Relaxed structures from a DFT study of Al on Ga's site at the Ga core of the 30° Shockley partial in GaAs (F-43m)

They can include metastable forms and reference structures, such as a clean host or a free molecule. Learned potentials proposed many of the starting structures, and made any amorphous part.

The defect in the dipole's cell (AlAs288Ga287), relaxed in r2SCAN:
576
Lattice="21.4436 -19.6645 0.9696 20.3312 19.6645 -0.8532 0 0 16.0337" pbc="T T T"
As 12.494 9.394 -0.359
Ga 28.728 10.239 -0.284
As 17.192 6.126 -0.188
Ga 19.508 6.941 -0.15
Ga 26.449 6.958 -0.188
As 19.488 9.396 -0.166
As 26.428 9.402 -0.201
Ga 14.824 10.208 -0.241
Ga 21.804 10.214 -0.155
As 14.85 12.675 -0.218
As 21.91 2.853 -0.067
Ga 17.248 3.671 -0.122
Ga 24.205 3.679 -0.082
As 24.15 6.129 -0.145
As 21.811 12.668 -0.124
Ga 17.183 13.484 -0.141
Ga 24.125 13.492 -0.146
As 17.241 15.943 -0.063
As 24.157 15.943 -0.073
Ga 15.158 0.388 0.039
Ga 22.038 0.402 0.048
Ga 19.576 16.777 -0.028
As 12.895 -0.44 0.066
Ga 12.954 -2.893 0.264
Ga 26.845 -2.874 0.263
As 29.29 -6.951 0.412
As 31.642 -3.612 0.434
Ga 10.732 -6.25 0.469
Ga 31.619 -6.101 0.509
As 10.718 -3.846 0.472
As 8.401 -6.997 0.602
Ga 6.132 -2.873 0.738
Ga 33.997 -2.809 0.849
As 6.212 -0.412 0.926
Ga 3.956 0.418 0.968
As 41.178 -0.423 1.089
Ga 38.899 0.419 1.134
As 34.124 -0.353 1.225
As 4.228 2.872 1.207
Ga 6.598 3.66 1.288
As 6.643 6.127 1.377
Ga 34.488 3.771 1.502
As 34.532 6.202 1.536
Ga 8.988 6.912 1.551
Ga 11.327 10.235 1.619
As 11.416 2.789 1.674
As 32.189 3.009 1.695
As 13.686 6.116 1.717
Ga 29.895 7.027 1.695
As 29.892 9.454 1.703
Ga 13.728 3.651 1.788
As 27.615 6.15 1.807
Ga 16.01 6.935 1.8
As 15.999 9.396 1.776
As 22.961 9.394 1.846
Ga 18.322 10.211 1.834
Ga 25.268 10.216 1.813
As 25.266 12.66 1.843
As 9.511 -0.613 1.943
As 18.433 2.854 1.906
As 25.371 2.86 1.929
Ga 20.738 3.672 1.924
Ga 27.655 3.701 1.886
As 20.678 6.125 1.863
Ga 22.986 6.944 1.86
As 18.339 12.668 1.864
Ga 20.661 13.489 1.889
As 30.032 -0.414 2.012
Ga 11.702 0.354 2.048
As 20.709 15.944 1.966
Ga 23.031 16.779 1.955
As 16.295 -0.419 2.079
As 23.207 -0.423 2.067
Ga 18.584 0.404 2.054
Ga 25.491 0.409 2.052
As 18.727 -16.786 2.196
Ga 21.047 -15.956 2.17
As 21.11 -13.502 2.248
As 21.042 -3.687 2.192
Ga 16.404 -2.87 2.202
Ga 23.349 -2.874 2.202
Ga 16.508 -12.656 2.308
Ga 23.435 -12.688 2.264
As 16.508 -10.212 2.33
As 23.452 -10.231 2.291
Ga 18.819 -9.401 2.288
Ga 25.778 -9.424 2.34
As 18.793 -6.952 2.27
As 25.766 -6.964 2.313
Ga 14.161 -6.146 2.335
Ga 21.103 -6.139 2.258
As 14.114 -3.699 2.273
As 28.044 -3.69 2.303
Ga 30.357 -2.837 2.348
Ga 28.089 -6.151 2.388
Ga 32.154 0.666 2.383
As 30.45 -10.27 2.484
Ga 11.883 -9.429 2.457
As 11.871 -7 2.476
As 32.793 -6.948 2.544
Ga 9.554 -2.964 2.459
Ga 7.241 -6.187 2.627
Ga 35.132 -6.159 2.744
As 7.253 -3.754 2.695
As 35.19 -3.696 2.822
Ga 37.546 -2.891 2.921
Ga 7.531 0.38 2.929
As 2.818 -0.422 2.96
Ga 0.545 0.42 3.01
As 37.771 -0.435 3.124
Ga 35.498 0.383 3.193
As 7.788 2.826 3.298
As 35.619 2.864 3.443
Ga 10.166 3.578 3.603
As 10.163 6.067 3.587
Ga 33.381 7.013 3.557
As 12.495 9.396 3.648
Ga 31.076 3.867 3.705
As 31.053 6.276 3.689
Ga 12.49 6.917 3.695
Ga 28.733 10.245 3.729
As 14.932 2.843 3.834
As 17.189 6.124 3.822
Ga 26.454 6.964 3.816
As 19.488 9.396 3.842
As 26.431 9.409 3.807
Ga 14.825 10.208 3.768
As 14.85 12.674 3.789
As 21.913 2.855 3.943
As 28.841 2.872 3.863
Ga 17.245 3.667 3.889
Ga 24.208 3.68 3.925
As 24.154 6.131 3.865
Ga 19.506 6.94 3.859
Ga 21.804 10.215 3.854
As 21.814 12.67 3.885
Ga 17.182 13.483 3.871
Ga 24.13 13.495 3.863
As 24.169 15.947 3.935
Ga 28.908 0.396 4.031
As 17.239 15.941 3.954
Ga 19.572 16.774 3.986
As 12.809 -0.443 4.111
As 19.764 -0.416 4.067
As 26.633 -0.423 4.084
Ga 15.098 0.393 4.06
Ga 22.053 0.404 4.062
As 22.187 -16.784 4.164
Ga 17.586 -15.953 4.217
Ga 24.526 -15.961 4.185
As 17.576 -3.687 4.209
As 24.53 -3.695 4.228
Ga 19.875 -2.867 4.185
As 17.648 -13.498 4.291
As 24.59 -13.503 4.269
Ga 19.962 -12.679 4.26
Ga 26.928 -12.7 4.339
As 19.972 -10.225 4.288
Ga 15.354 -9.396 4.344
Ga 22.29 -9.412 4.291
As 15.33 -6.954 4.33
As 22.27 -6.958 4.272
Ga 17.633 -6.135 4.274
Ga 24.588 -6.15 4.301
Ga 12.945 -2.889 4.276
Ga 26.841 -2.87 4.268
As 13.052 -10.224 4.435
As 26.953 -10.234 4.356
As 29.297 -6.945 4.414
As 31.656 -3.592 4.411
Ga 29.287 -9.424 4.463
Ga 10.7 -6.163 4.482
Ga 31.624 -6.083 4.506
As 10.664 -3.722 4.487
As 8.395 -6.985 4.614
Ga 6.16 -2.898 4.742
Ga 34.038 -2.858 4.828
As 6.305 -0.436 4.896
Ga 32.254 0.661 4.876
Ga 4.022 0.411 4.962
As 41.166 -0.425 5.114
As 34.378 -0.434 5.218
Ga 38.894 0.42 5.162
As 4.24 2.87 5.211
Ga 6.603 3.665 5.289
As 6.646 6.131 5.38
Ga 34.52 3.776 5.461
As 34.546 6.207 5.531
As 32.239 2.987 5.642
Ga 8.991 6.911 5.558
Ga 11.326 10.237 5.624
As 11.395 2.791 5.681
As 13.681 6.109 5.727
Ga 29.897 7.029 5.712
As 29.893 9.456 5.722
Ga 13.72 3.642 5.801
Ga 27.662 3.701 5.841
As 27.617 6.151 5.812
Ga 16.005 6.932 5.809
As 15.997 9.394 5.785
Ga 18.322 10.208 5.843
Ga 25.268 10.214 5.822
As 18.435 2.856 5.914
As 25.377 2.861 5.935
Ga 20.739 3.674 5.932
As 20.678 6.126 5.871
Ga 22.986 6.944 5.866
As 22.96 9.394 5.855
As 18.34 12.666 5.874
As 25.264 12.658 5.855
Ga 20.663 13.489 5.898
As 30.258 -0.348 5.995
Ga 18.591 0.405 6.05
As 20.712 15.944 5.975
Ga 23.035 16.782 5.961
As 16.308 -0.421 6.063
As 23.213 -0.42 6.091
Ga 11.59 0.357 6.088
Ga 25.499 0.41 6.073
As 18.727 -16.783 6.201
Ga 21.048 -15.954 6.18
As 21.046 -3.685 6.204
Ga 16.406 -2.871 6.204
Ga 23.353 -2.872 6.212
As 21.112 -13.499 6.256
Ga 16.518 -12.651 6.307
Ga 23.436 -12.682 6.273
As 16.513 -10.208 6.338
As 23.457 -10.224 6.299
Ga 18.823 -9.397 6.297
Ga 25.784 -9.416 6.348
As 25.778 -6.953 6.319
As 18.795 -6.948 6.281
Ga 14.164 -6.148 6.338
Ga 21.105 -6.137 6.269
As 14.117 -3.702 6.276
As 28.075 -3.667 6.298
Ga 30.392 -2.793 6.325
Ga 11.883 -9.428 6.446
As 11.872 -7 6.45
Ga 28.104 -6.134 6.388
As 30.45 -10.271 6.492
As 32.79 -6.945 6.546
Ga 7.238 -6.192 6.645
Ga 9.539 -2.971 6.556
As 7.24 -3.76 6.725
Ga 35.133 -6.173 6.758
As 35.189 -3.71 6.838
Ga 37.54 -2.892 6.937
As 2.837 -0.418 6.949
As 9.571 -0.606 7.018
Ga 0.559 0.419 7.01
Ga 7.393 0.393 6.96
As 37.755 -0.43 7.163
Ga 35.504 0.46 7.203
As 7.764 2.829 7.307
As 35.628 2.908 7.44
Ga 10.155 3.568 7.619
Ga 31.071 3.78 7.644
As 10.157 6.061 7.599
Ga 33.386 7.013 7.55
As 31.077 6.212 7.682
Ga 12.485 6.915 7.703
As 12.493 9.395 7.655
Ga 28.728 10.239 7.742
As 14.939 2.84 7.842
As 17.191 6.128 7.83
Ga 26.451 6.957 7.819
As 26.429 9.402 7.816
Ga 14.825 10.203 7.779
As 14.851 12.669 7.802
As 28.821 2.898 7.86
Ga 17.246 3.672 7.895
Ga 24.208 3.681 7.927
As 24.151 6.13 7.873
Ga 19.507 6.942 7.867
As 19.487 9.396 7.852
Ga 21.803 10.215 7.862
As 21.811 12.668 7.895
Ga 17.183 13.481 7.881
Ga 24.124 13.492 7.873
As 24.157 15.943 7.946
Ga 29.015 0.459 7.958
As 21.913 2.854 7.95
As 17.242 15.941 7.964
Ga 19.578 16.775 7.997
As 12.894 -0.44 8.082
As 19.748 -0.416 8.08
As 26.728 -0.412 8.073
Ga 15.156 0.389 8.056
Ga 22.042 0.403 8.074
As 22.191 -16.784 8.172
Ga 24.53 -15.963 8.19
Ga 17.608 -15.942 8.226
As 17.57 -3.685 8.219
As 24.55 -3.683 8.234
Ga 19.87 -2.866 8.194
As 17.653 -13.49 8.297
As 24.592 -13.504 8.274
Ga 19.969 -12.674 8.269
Ga 26.93 -12.705 8.347
As 19.979 -10.22 8.297
Ga 22.296 -9.406 8.299
As 15.323 -6.954 8.34
As 22.28 -6.951 8.279
Ga 17.628 -6.134 8.283
Ga 24.599 -6.141 8.307
Ga 12.954 -2.893 8.281
Ga 26.868 -2.866 8.265
As 13.042 -10.217 8.44
As 26.953 -10.237 8.364
Ga 15.35 -9.399 8.35
As 29.293 -6.947 8.421
As 31.635 -3.607 8.413
Ga 29.286 -9.427 8.469
Ga 10.732 -6.251 8.488
Ga 31.621 -6.101 8.515
As 10.718 -3.847 8.49
As 8.4 -6.997 8.626
Ga 6.132 -2.873 8.757
Ga 33.997 -2.898 8.828
As 6.21 -0.412 8.947
Ga 3.954 0.418 8.991
As 41.183 -0.425 9.127
As 34.283 -0.428 9.156
Ga 38.907 0.421 9.177
As 4.227 2.873 9.226
Ga 6.597 3.66 9.305
As 6.642 6.127 9.394
Ga 34.551 3.79 9.474
As 34.543 6.215 9.536
Ga 32.218 0.669 9.591
Ga 8.987 6.911 9.567
Ga 11.326 10.232 9.634
As 11.415 2.789 9.691
As 32.231 3.047 9.677
As 13.685 6.116 9.734
Ga 29.91 7 9.704
As 29.9 9.434 9.723
Ga 13.727 3.652 9.805
As 27.62 6.152 9.819
Ga 16.008 6.935 9.818
As 15.998 9.396 9.797
Ga 25.268 10.214 9.828
As 18.432 2.855 9.922
As 25.376 2.859 9.939
Ga 20.736 3.674 9.939
Ga 27.652 3.708 9.86
As 20.677 6.126 9.879
Ga 22.984 6.945 9.874
As 22.96 9.395 9.863
Ga 18.322 10.209 9.853
As 18.339 12.668 9.885
As 25.267 12.659 9.86
Ga 20.661 13.488 9.909
As 9.513 -0.614 9.962
As 20.71 15.943 9.989
Ga 23.032 16.778 9.975
As 16.292 -0.42 10.095
As 23.239 -0.418 10.082
As 30.143 -0.408 10.071
Ga 11.703 0.355 10.064
Ga 18.578 0.404 10.069
Ga 25.536 0.411 10.056
As 18.732 -16.782 10.214
Ga 21.055 -15.954 10.19
As 21.052 -3.683 10.208
Ga 16.403 -2.87 10.219
Ga 23.361 -2.87 10.216
As 21.113 -13.499 10.265
Ga 16.523 -12.651 10.316
Ga 23.439 -12.684 10.281
As 16.513 -10.208 10.344
As 23.457 -10.225 10.308
Ga 18.824 -9.397 10.303
As 25.776 -6.955 10.329
As 18.798 -6.948 10.286
Ga 21.109 -6.135 10.274
As 14.113 -3.702 10.29
As 28.069 -3.676 10.314
Ga 25.784 -9.418 10.356
Ga 14.16 -6.149 10.352
Ga 28.103 -6.145 10.401
Ga 30.403 -2.869 10.368
As 30.448 -10.271 10.5
Ga 11.885 -9.435 10.472
As 11.872 -7.005 10.493
Ga 9.555 -2.966 10.477
As 32.788 -6.95 10.557
Ga 7.241 -6.186 10.646
As 7.253 -3.753 10.713
Ga 35.128 -6.171 10.766
As 35.175 -3.701 10.844
Ga 37.531 -2.894 10.941
Ga 7.532 0.38 10.945
As 2.817 -0.422 10.985
Ga 0.544 0.42 11.041
As 37.707 -0.426 11.152
Ga 35.449 0.472 11.205
As 7.789 2.826 11.315
As 35.619 2.914 11.462
Ga 10.166 3.578 11.62
As 10.163 6.068 11.604
Ga 33.394 6.999 11.571
Ga 31.036 3.801 11.712
As 31.074 6.224 11.701
Ga 12.49 6.917 11.711
As 12.494 9.397 11.665
Ga 28.736 10.237 11.743
As 17.189 6.124 11.839
Ga 26.452 6.963 11.829
As 26.432 9.407 11.822
Ga 14.823 10.211 11.788
As 14.844 12.68 11.814
As 14.931 2.843 11.85
As 28.799 2.898 11.882
Ga 17.245 3.667 11.905
Ga 24.206 3.682 11.935
As 24.153 6.131 11.878
Ga 19.505 6.939 11.875
As 19.488 9.395 11.86
Ga 21.804 10.214 11.871
As 21.815 12.668 11.902
Ga 17.178 13.486 11.889
Ga 24.131 13.493 11.88
Ga 28.95 0.464 12.05
As 21.913 2.854 11.954
As 17.23 15.946 11.973
As 24.172 15.946 11.952
Ga 19.566 16.776 12.004
As 12.808 -0.444 12.127
As 19.764 -0.417 12.077
As 26.687 -0.423 12.096
Ga 15.096 0.393 12.077
Ga 22.054 0.404 12.065
As 22.187 -16.784 12.186
Ga 24.526 -15.961 12.204
Ga 17.611 -15.943 12.238
As 17.576 -3.689 12.224
As 24.544 -3.688 12.244
Ga 19.875 -2.868 12.199
As 17.648 -13.491 12.309
As 24.589 -13.503 12.287
Ga 19.966 -12.675 12.278
As 19.975 -10.221 12.305
Ga 22.293 -9.409 12.308
As 15.329 -6.959 12.346
As 22.275 -6.953 12.288
Ga 17.632 -6.138 12.29
Ga 24.595 -6.146 12.317
Ga 12.944 -2.891 12.293
Ga 26.862 -2.877 12.285
Ga 26.927 -12.703 12.356
As 26.951 -10.236 12.374
Ga 15.354 -9.403 12.36
As 29.29 -6.953 12.434
As 31.636 -3.625 12.449
As 13.051 -10.237 12.45
Ga 29.284 -9.432 12.48
Ga 10.7 -6.167 12.498
Ga 31.62 -6.118 12.532
As 10.665 -3.726 12.503
As 8.396 -6.991 12.629
Ga 6.161 -2.896 12.759
Ga 33.995 -2.896 12.85
As 6.308 -0.435 12.913
Ga 4.027 0.411 12.979
As 41.133 -0.422 13.132
As 34.257 -0.424 13.188
Ga 38.849 0.422 13.194
As 4.242 2.87 13.229
Ga 6.605 3.665 13.306
As 6.646 6.13 13.397
Ga 34.543 3.783 13.515
As 34.539 6.21 13.561
Ga 8.991 6.91 13.576
Ga 11.327 10.232 13.645
Ga 32.193 0.668 13.686
As 11.396 2.791 13.698
As 32.218 3.049 13.714
As 13.681 6.11 13.744
Ga 29.902 7.007 13.727
As 29.896 9.439 13.73
Ga 13.721 3.642 13.818
As 27.612 6.156 13.829
Ga 16.006 6.932 13.826
As 15.997 9.394 13.802
Ga 25.268 10.212 13.838
As 18.436 2.854 13.929
As 25.362 2.859 13.948
Ga 20.739 3.672 13.947
Ga 27.636 3.714 13.892
As 20.679 6.124 13.887
Ga 22.986 6.943 13.883
As 22.96 9.392 13.871
Ga 18.322 10.208 13.859
As 18.34 12.667 13.888
As 25.265 12.656 13.871
Ga 20.663 13.489 13.913
As 20.713 15.944 13.988
Ga 23.035 16.781 13.975
As 16.308 -0.422 14.077
As 23.206 -0.423 14.09
As 30.116 -0.418 14.099
Ga 11.593 0.358 14.104
Ga 18.591 0.404 14.061
Ga 25.49 0.409 14.073
As 18.718 -16.784 14.231
Ga 21.045 -15.955 14.201
As 21.044 -3.687 14.218
Ga 16.406 -2.873 14.219
Ga 23.352 -2.874 14.226
As 21.107 -13.5 14.276
Ga 16.519 -12.653 14.331
Ga 23.434 -12.684 14.291
As 23.454 -10.226 14.317
Ga 18.821 -9.399 14.314
As 18.794 -6.95 14.297
As 25.772 -6.959 14.339
Ga 21.104 -6.139 14.284
As 14.117 -3.705 14.292
As 28.061 -3.681 14.331
As 16.509 -10.21 14.356
Ga 25.781 -9.421 14.366
Ga 14.163 -6.151 14.354
Ga 28.098 -6.149 14.415
Ga 30.395 -2.878 14.399
As 30.449 -10.272 14.511
Ga 11.883 -9.436 14.463
As 11.872 -7.007 14.466
As 32.787 -6.951 14.574
Ga 9.54 -2.972 14.571
Ga 7.239 -6.192 14.658
As 7.241 -3.761 14.74
Ga 35.123 -6.156 14.781
As 35.163 -3.684 14.875
Ga 37.523 -2.884 14.954
As 9.574 -0.607 15.027
As 2.835 -0.418 14.959
Ga 0.557 0.419 15.016
Ga 7.397 0.394 14.975
As 37.661 -0.417 15.176
Al 35.377 0.451 15.298
As 7.766 2.829 15.324
As 35.606 2.899 15.5
Ga 10.157 3.569 15.636
As 10.158 6.061 15.616
Ga 33.378 7.009 15.591
As 31.063 6.22 15.714
Ga 12.486 6.915 15.721
Ga 31.036 3.791 15.766
As 14.941 2.839 15.858
As 28.789 2.895 15.891
As 19.746 -0.418 16.091
As 26.646 -0.423 16.09
Ga 28.905 0.456 16.058
As 22.191 -16.786 16.188
Ga 24.53 -15.963 16.207
As 17.568 -3.686 16.235
Ga 19.868 -2.869 16.209
Ga 17.59 -15.943 16.254
As 17.644 -13.492 16.322
As 24.591 -13.505 16.291
Ga 19.962 -12.678 16.289
As 19.973 -10.224 16.315
Ga 22.29 -9.412 16.317
As 22.271 -6.957 16.297
Ga 17.626 -6.136 16.3
Ga 24.589 -6.149 16.326
As 24.533 -3.693 16.252
Ga 26.929 -12.707 16.364
As 26.951 -10.239 16.383
Ga 15.347 -9.401 16.371
As 15.321 -6.956 16.357
As 13.039 -10.22 16.461
Ga 29.284 -9.43 16.489
